{"formula": "CrRh2Pb", "sg": "I4/mmm", "case": "+1% biaxial strain in the (001) plane", "xc": "DFT (r2SCAN)", "DOS within ~0.4 eV of EF [states/eV per atom]": 0.584, "highest spin magnetic moment among all atomic sites [Bohr magnetons]": 3.421, "E_strain [meV/atom]": 1.834, "mean biaxial stress (tension positive) [GPa]": 1.722}
{"formula": "CaTi2O4", "sg": "Cmcm", "case": "+1.5% shear strain between [100] and [001]", "xc": "DFT (PBEsol)", "DOS within ~0.4 eV of EF [states/eV per atom]": 0.419, "E_strain [meV/atom]": 0.723, "shear stress σs [GPa]": 1.463}
{"formula": "Ga7AlTe8", "sg": "P3m1", "case": "on the lattice of Ga7AlSe8", "xc": "vdW-DF2", "DOS within ~0.4 eV of EF [states/eV per atom]": 0.044}
{"formula": "ZrFeOs2B2", "sg": "Cmmm", "case": "spins parallel", "xc": "DFT (r2SCAN)", "DOS within ~0.4 eV of EF [states/eV per atom]": 0.456, "spin polarisation near the Fermi level [%]": -17.31, "highest spin magnetic moment among all atomic sites [Bohr magnetons]": 2.136}
{"formula": "VS", "sg": "P63mc", "case": "spins up-up-down-down", "xc": "DFT (PBEsol)", "DOS within ~0.4 eV of EF [states/eV per atom]": 0.956, "highest spin magnetic moment among all atomic sites [Bohr magnetons]": 1.945, "relative energy (FM start = 0) [meV per V atom]": 0.844}
{"formula": "V2Ru4ZnSi", "sg": "P4/nmm", "xc": "SG4", "DOS within ~0.4 eV of EF [states/eV per atom]": 0.340}
{"formula": "Mo3GaC2", "sg": "P6_3/mmc", "case": "on the lattice of Nb3GaC2", "xc": "OFR2", "DOS within ~0.4 eV of EF [states/eV per atom]": 0.727}
{"formula": "GdSn3", "sg": "P4/mmm", "case": "-0.5% uniaxial strain along [110]", "xc": "PBEsol+U+SOC", "DOS within ~0.4 eV of EF [states/eV per atom]": 0.478, "highest spin magnetic moment among all atomic sites [Bohr magnetons]": 6.905, "largest orbital moment magnitude on any atom [Bohr magnetons]": 0.005}
{"formula": "IrO2", "sg": "Pa-3", "case": "at 20 GPa", "xc": "WC", "DOS within ~0.4 eV of EF [states/eV per atom]": 0.594}
{"formula": "4Hb-TaSe2", "sg": "P63/mmc", "case": "+2.4% biaxial strain in the (10-10) plane", "xc": "TM", "DOS within ~0.4 eV of EF [states/eV per atom]": 0.556}
{"formula": "Zr4Pt2NiPd", "sg": "P1", "xc": "DFT (r2SCAN)", "DOS within ~0.4 eV of EF [states/eV per atom]": 0.745}
{"formula": "Rh4PtNi", "sg": "Pm", "xc": "hybrid DFT (HSE06)", "DOS within ~0.4 eV of EF [states/eV per atom]": 0.471, "spin polarisation near the Fermi level [%]": -44.68, "highest spin magnetic moment among all atomic sites [Bohr magnetons]": 1.500}
{"formula": "LaCu2AsP", "sg": "Cmcm", "xc": "DFT (LDA)", "DOS within ~0.4 eV of EF [states/eV per atom]": 0.374}
{"formula": "LaOs4As12", "sg": "Im-3", "xc": "DFT (r2SCAN)", "DOS within ~0.4 eV of EF [states/eV per atom]": 0.582}
{"formula": "Ta4MoRuC2N4", "sg": "Cm", "case": "+0.5% biaxial strain in the (001) plane", "xc": "DFT (r2SCAN)", "DOS within ~0.4 eV of EF [states/eV per atom]": 0.408, "E_strain [meV/atom]": 0.766, "mean biaxial stress (tension positive) [GPa]": 2.265}
{"formula": "Zn3Sn3Se5Te", "sg": "C2/m", "xc": "SCAN+rVV10", "DOS within ~0.4 eV of EF [states/eV per atom]": 0.234}
{"formula": "Sc2Ni9Ga", "sg": "P4/mmm", "case": "+1.2% biaxial strain in the (001) plane", "xc": "HSEsol", "DOS within ~0.4 eV of EF [states/eV per atom]": 0.237, "spin polarisation near the Fermi level [%]": -38.10, "highest spin magnetic moment among all atomic sites [Bohr magnetons]": 0.657}
{"formula": "YSn3", "sg": "P4/mmm", "case": "on the lattice of NpSn3", "xc": "MS1", "DOS within ~0.4 eV of EF [states/eV per atom]": 0.453}
{"formula": "In7Zn5", "sg": "Pmm2", "case": "on the lattice of In7Sn5", "xc": "hybrid DFT (HSE06)", "remark": "doubtful", "DOS within ~0.4 eV of EF [states/eV per atom]": 0.398}
{"formula": "Y3Pt4As4", "sg": "Immm", "case": "on the lattice of Y3Ni4As4", "xc": "r²SCAN+rVV10", "DOS within ~0.4 eV of EF [states/eV per atom]": 0.349}
{"formula": "NbRuCoAl9", "sg": "R3", "xc": "DFT (PBEsol)", "DOS within ~0.4 eV of EF [states/eV per atom]": 0.562, "spin polarisation near the Fermi level [%]": -21.63, "highest spin magnetic moment among all atomic sites [Bohr magnetons]": 1.035}
{"formula": "Zr8Zn4InGa3", "sg": "Immm", "xc": "DFT (r2SCAN)", "DOS within ~0.4 eV of EF [states/eV per atom]": 0.659}
{"formula": "Ga2NP", "sg": "Cm", "xc": "DFT (PBEsol)", "DOS within ~0.4 eV of EF [states/eV per atom]": 0.031}
{"formula": "Mo4CoGaS8", "sg": "F-43m", "xc": "DFT (PBEsol)", "DOS within ~0.4 eV of EF [states/eV per atom]": 0.497, "spin polarisation near the Fermi level [%]": -19.04, "highest spin magnetic moment among all atomic sites [Bohr magnetons]": 0.648}
{"formula": "Pd10InHgSe2", "sg": "I4/mmm", "xc": "DFT (PBEsol)", "DOS within ~0.4 eV of EF [states/eV per atom]": 0.362}
{"formula": "Pt5Al6", "sg": "Immm", "xc": "PBEsol+SOC", "remark": "doubtful: the average over energy may be far from the value at the Fermi level itself, and can even change the other way", "DOS within ~0.4 eV of EF [states/eV per atom]": 0.315}
{"formula": "Fe7Pt3PdNi3", "sg": "P4mm", "xc": "rev-vdW-DF2", "DOS within ~0.4 eV of EF [states/eV per atom]": 0.863, "spin polarisation near the Fermi level [%]": -44.16, "highest spin magnetic moment among all atomic sites [Bohr magnetons]": 2.767}
{"formula": "NbTa5Mo6", "sg": "Immm", "xc": "r²SCAN+rVV10", "DOS within ~0.4 eV of EF [states/eV per atom]": 0.731}
{"formula": "TiW2Mo4Al", "sg": "R-3m", "case": "R-3m order with 50% unlike pairs", "xc": "vdW-DF-cx", "DOS within ~0.4 eV of EF [states/eV per atom]": 0.900}
{"formula": "Zr3Ti3C2N4", "sg": "Pmm2", "case": "+1.2% uniaxial strain along [010]", "xc": "OFR2", "DOS within ~0.4 eV of EF [states/eV per atom]": 0.347}
{"formula": "Sc2AsSb", "sg": "P4/mmm", "xc": "DFT (LDA)", "DOS within ~0.4 eV of EF [states/eV per atom]": 0.181}
{"formula": "Ba2Mg4PdPt", "sg": "Pm", "xc": "hybrid DFT (HSE06)", "DOS within ~0.4 eV of EF [states/eV per atom]": 0.462}